DFT results

α-cristobalite SiO₂(101) with a single-silanol density of 4.9 nm⁻², band of the C-C stretch of CH bonded to two C and Hf (mixed with the bend of CH bonded to two C and Hf; the higher in wavenumber of 2 such; 4 modes per cell) at the reacting site after the step O-H* + HfCp2Cl2 → O-Hf(C5H5)2Cl* + HCl, A_cell = 1.6 nm² by PBEsol (remark: not checked against measurements; the product may have lower forms; rough, from few k-points) => integrated IR absorption intensity per cell, summed over both in-plane polarisations 4.5 km/mol